Ba4AsTe2I (I4/mmm) | PET-OMAD-S (machine-learned potential) | ΔH_f -1.6 eV per atom
Ta3CuAl2 (P2/m) | PET-OMat-S (machine-learned potential) | ΔH_f -0.1 eV per atom